First-principles data

Compound & Space group & System & Functional & e²qQ/h for ⁶⁹Ga [MHz] & Site spin magnetisation (Voronoi-cell integration) [electrons] \\
\hline
wurtzite GaN & P6$_{3}$mc, hexagonal & Ca–Sc defect pair (Ca$_\text{Ga}$–Sc$_\text{Ga}$), charge +1, spin 1, about Cs symmetry, nucleus: Ga with 4 N at 1.91 to 1.99 Å, 1.99 Å from the atom with the most spin, mean of 2 alike & DD-PBE0 on HSE06 geometries & 24.6 & -0.005 \\